DFT results

Q: What does r2SCAN meta-GGA give for cubic KPdF3 (space group Pm-3m)?
A: The magnetic moment is 0.00 μB per atom.